Calculated properties

DFT (PBEsol) gives CdMnS2 (Pmm2) (remark: not the ground state) a G_VRH of 16.22 GPa, a Young's modulus (Voigt–Reuss–Hill average) of 44.87 GPa, a maximum local spin moment of 4.273 μ_B, a ν_VRH of 0.383, a longitudinal wave velocity of the polycrystalline aggregate of 4.513 km s⁻¹ and a polycrystalline shear wave velocity of 1.964 km s⁻¹. SevenNet-0 (machine-learned potential) gives Rb2HgSe (Fm-3m) a G_VRH of 6.86 GPa, a Young's modulus (Voigt–Reuss–Hill average) of 18.17 GPa, a C11 of 23.15 GPa, a C12 of 14.15 GPa, a C44 of 9.10 GPa and a ν_VRH of 0.323. PET-OMAD-S (machine-learned potential) predicts that Ba2SrIn (P4mm) has a G_VRH of 8.54 GPa, a Young's modulus (Voigt–Reuss–Hill average) of 20.87 GPa, a C11 of 25.09 GPa, a C12 of 6.34 GPa, a C13 of 9.47 GPa and a C33 of 14.46 GPa. PET-OMat-S (machine-learned potential) gives GeSi4C (Imm2) a G_VRH of 64.61 GPa, a Young's modulus (Voigt–Reuss–Hill average) of 159.8 GPa, a ν_VRH of 0.237, an empirical Vickers hardness estimate of 9.757 GPa, a longitudinal wave velocity of the polycrystalline aggregate of 7.710 km s⁻¹ and a polycrystalline shear wave velocity of 4.527 km s⁻¹.